{"compound": "monoclinic AlPO4 (aluminum phosphate)", "space_group": "C2/m", "method": "HSE06", "calculated least direct gap [eV]": 7.46}
{"compound": "Mn2Pd", "space_group": "Pmma", "method": "r2SCAN", "net moment [μB per atom]": 0.0}
{"compound": "tetragonal Ti4Mn2InSn", "space_group": "P-4m2", "method": "r2SCAN", "bulk modulus [GPa]": 94}
{"compound": "orthorhombic MgScAlSe4", "space_group": "Imma", "method": "r2SCAN", "energy of formation [eV per atom]": -1.5}
{"compound": "orthorhombic Cs4TlAgMn2Cl12", "space_group": "Cmmm", "method": "HSE06", "density [g/cm³]": 3.79, "energy above competing phases [meV/atom]": 62}
{"compound": "triclinic SrCoMnN2", "space_group": "P-1", "method": "r2SCAN", "net moment [μB per atom]": 0.0}
{"compound": "L12 TiPt3 (221) surface", "method": "r2SCAN", "surface energy [J/m²]": 2.2}
{"compound": "tetragonal Ba2Zn11Mn2As2Te6Se6", "space_group": "P-4m2", "method": "r2SCAN+rVV10", "lead of parallel spins over the best other order [meV per magnetic atom]": -456}
{"compound": "triclinic Rb6As2TeSe3S4", "space_group": "P-1", "method": "HSE06", "calculated least direct gap [eV]": 2.50, "density [g/cm³]": 3.39, "energy above competing phases [meV/atom]": 9}
{"compound": "orthorhombic KNaMn4As2Te2", "space_group": "Amm2", "method": "HSE06", "calculated band gap [eV]": 1.5}
{"compound": "monoclinic MnAl3Ge", "space_group": "P21", "method": "r2SCAN", "energy of formation [eV per atom]": -0.1}
{"compound": "rhombohedral HfN (hafnium nitride)", "space_group": "R-3m", "system": "(01-18) facet", "experiment": "HfN (Fm-3m): work function = 3.7 eV", "method": "r2SCAN", "work function [eV]": 3.6}
{"compound": "monoclinic BaCr2RuO6", "space_group": "P2/m", "method": "r2SCAN+U", "density [g/cm³]": 5.13, "energy above competing phases [meV/atom]": 49}
{"compound": "La3Co2C3", "space_group": "P1", "method": "r2SCAN", "remark": "the magnetic order is undecided", "net moment [μB per atom]": 0.1}
{"compound": "monoclinic PbGeO4 (010) surface", "space_group": "P2/c", "method": "r2SCAN", "surface energy [J/m²]": 0.9}
{"compound": "hexagonal CuMgNiCoSe4", "space_group": "P63/mmc", "method": "r2SCAN+rVV10", "energy of formation [eV per atom]": -0.5}